Simulation summary

Within HSE06, a Sb-on-Al substitution (Sb_Al) in alpha-aluminum(III) oxide (R-3c, No. 167) (charge -1, spin 1/2, about C3 symmetry, nucleus: Al with 6 O at 1.80 to 1.99 Å, 3.94 Å from the atom with the most spin, mean of 3 alike) (remark: the isotropic part lacks core polarization) is found to have a smallest-magnitude principal value of the ²⁷Al hyperfine tensor of 2.83 MHz, a principal ²⁷Al hyperfine coupling of second-largest magnitude of 3.26 MHz and a largest-magnitude principal value of the ²⁷Al hyperfine tensor of 4.50 MHz.